DFT results

Crystal & Symmetry & Method & Real part of the refractive index for E ∥ a at 589 nm & n$_{b}$(589 nm) & RI at 589 nm (along c) \\
\hline
AsNb$_{2}$S$_{10}$ & #18 & r2SCAN+rVV10 shifted to the HSE06 gap & 3.08 & 2.61 & 2.66 \\